Computed values

With rev-vdW-DF2, we obtain for Rh(EtCp)(chd) adsorbed on Rh(111) precovered with 7.6 O per nm² (1.57 nm² cell, chd: 1,3-cyclohexadiene) (remark: the layer rearranges into a lower form than its reference; includes a transfer of charge that depends on the cell, and is probably overstated; the layer has a lower arrangement that the search missed; the search may have missed a lower arrangement of the layer) a d_max(C-C) within the adsorbate of 1.55 Å and a maximum Rh–C bond distance in the adsorbate of 2.27 Å.